Calculated properties

r²SCAN+D3(BJ) predicts that HfSn2S5Se (space group No. 8) (under uniaxial strain of -3% in the [001] direction) has a lowest optical phonon at the zone centre (negative if imaginary) of 38.51 cm⁻¹.

MACE-MPA-0+D3(BJ) (machine-learned potential) gives stannite Cu2HgGeS4 (+3.38% [001]/[110] shear strain) a lowest optical phonon at the zone centre (negative if imaginary) of 36.44 cm⁻¹.

MACE-MPA-0 (machine-learned potential) predicts that RuCd2 (space group P4/mmm) (on the lattice of RuIn2) has a lowest optical phonon at the zone centre (negative if imaginary) of 82.26 cm⁻¹.

r2SCAN gives BaSrHf3S8 (space group No. 8) a lowest optical phonon at the zone centre (negative if imaginary) of 58.71 cm⁻¹.

HISS predicts that KLi2F3 (space group No. 71) (ε_biax = +0.8% in the (010) plane) has a lowest optical phonon at the zone centre (negative if imaginary) of 125.8 cm⁻¹.

PBEsol gives In3BP4 (space group No. 115) a lowest optical phonon at the zone centre (negative if imaginary) of 47.23 cm⁻¹.

PET-OMAD-S (machine-learned potential) predicts that PbGe3Si (space group No. 44) (using the SnGe3Si cell parameters) has a lowest optical phonon at the zone centre (negative if imaginary) of 25.56 cm⁻¹.

PET-OMat-S (machine-learned potential) gives Zr2TiPtSi4 (space group No. 6) a lowest optical phonon at the zone centre (negative if imaginary) of 80.86 cm⁻¹.

HSE06+D3 gives carbon tetrafluoride phase II (pressurized to 4 GPa) a lowest optical phonon at the zone centre (negative if imaginary) of 69.01 cm⁻¹.

r2SCAN predicts that ordered GaAs0.2Sb0.8 (space group No. 8) (using the In5AsSb4 cell parameters) has a lowest optical phonon at the zone centre (negative if imaginary) of 55.49 cm⁻¹.

rVV10 gives MgIn2SnO6 (space group No. 164) a lowest optical phonon at the zone centre (negative if imaginary) of 55.98 cm⁻¹.

HSE06 gives TiTa2Cr (space group No. 123) a lowest optical phonon at the zone centre (negative if imaginary) of 72.30 cm⁻¹.